Crystal, Space group, Case, Method, Remark, Result
β-Si₃N₄(0001) surface with 6.0 NH₂ and 6.0 NH groups per nm², -, "surface N atom (bonded to Si, and to W of the adsorbate; accepting an H bond from N; level with the adsorbate-free surface's top heavy atom) beside the adsorbed product of the step N-WCl4* + N2H4 → N-WCl3(NHNH2)* + HCl (earlier: WCl5 binds at N-H and loses Cl as HCl), areal coverage of 0.67 per square nanometer", r2SCAN on r2SCAN+rVV10 geometries, the product may have lower forms, "Bader effective charge of nitrogen in the ground state -1.57 e; Bader charge on N in the core-hole state, including the charge of the hole -1.31 e"
wurtzite GaN, P63mc, "Sc on Ga's site next to interstitial Li, charge +1", DFT-r2SCAN, -, QTAIM charge of a single N atom 4.4 Å away from the defect centre -1.62 e
clean Ge(100)-p(2×2) with buckled dimers, -, "N atom (in C2H6N; bonded to 2 C, and to Ge of the surface) of the adsorbed product of the step Ti(NMe2)4 → Ti(NMe2)3* + NMe2*, areal coverage of 0.78 per square nanometer", r2SCAN on r2SCAN+rVV10 geometries, the product may have lower forms, "Bader effective charge of nitrogen in the ground state -1.26 e; Bader charge on N in the core-hole state, including the charge of the hole -1.20 e; number of electrons gained by the adsorbate on core-hole formation from Bader analysis, which overestimates the charge transfer 0.30"
h-BN, -, "Si dopant on a B site adjacent to a Si dopant on a B site, at the experimental lattice parameters, charge state 0", DFT-r2SCAN, -, QTAIM charge of a single N atom 0.9 Å away from the defect centre -2.29 e; QTAIM charge of a single N atom 2.0 Å away from the defect centre -2.26 e; QTAIM charge of a single N atom 2.1 Å away from the defect centre -2.25 e; QTAIM charge of a single B atom 2.2 Å away from the defect centre 2.23 e; QTAIM charge of a single N atom 2.7 Å away from the defect centre -2.25 e; QTAIM charge of a single N atom 2.8 Å away from the defect centre -2.24 e